Calculated properties

LDA run on ZrBaS3 [No. 194] (remark: doubtful: the cell is unstable against strain in DFT) finished: single-crystal elastic constant C11 = 92.67 GPa, single-crystal elastic constant C12 = 40.42 GPa, single-crystal elastic constant C13 = 16.78 GPa, single-crystal elastic constant C33 = 126.1 GPa, single-crystal elastic constant C44 = -13.12 GPa
PBEsol run on simple cubic Bi [Pm-3m] finished: average DOS within approximately ±0.2 eV of the Fermi level = 0.562 states/eV per atom, mean Fermi velocity ⟨vF⟩ = 16.54 10⁵ m/s
PET-MAD-S 1.6 (machine-learned potential) run on Al2LaKGe2 [No. 25] finished: E_f = -0.43 eV per atom
PBE run on ordered Ge2.5Si1.5C [No. 8] finished: average DOS within approximately ±0.2 eV of the Fermi level = 0.065 states/eV per atom
PBEsol run on Cd3ZnTe4 [P-43m] finished: ρ = 5.811 g/cm3, avg. NN distance rNN = 2.710 Å, lattice constant a = 6.390 Å, mean distance d_avg of the 4 nearest atoms from the Te site = 2.769 Å
MACE-MPA-0 (machine-learned potential) run on Al4Ga4N5P3 [No. 6] finished: atomic volume = 14.2 A^3/atom
PBEsol run on Fe2BaP2Cl2 [No. 12] finished: largest single-site spin moment (m_max) = 1.329 μB
r2SCAN run on CrNb3N4 [No. 44], -1.5% biaxial strain in the (010) plane finished: atomic volume = 10.0 A^3/atom
PBE0 run on Ag2BiNbO6 [R-3] (remark: doubtful: the step to a band edge, which was taken from another method's bands, may not hold here) finished: theoretical smallest direct gap = 2.018 eV
PET-OMAD-S (machine-learned potential) run on MgTl3 [No. 194], +3% uniaxial strain along [11-20] finished: strain energy Es = 1.090 meV/atom, uniaxial stress σ (positive in tension) = 0.314 GPa
PBE+rVV10L run on Hf3Se4Te2 [C2/m], at 1.5 GPa finished: theoretical electronic band gap = 0.00 eV
r2SCAN run on ordered Na0.5Li0.5TaO3 [No. 65] finished: electron effective mass m* = 0.45 mₑ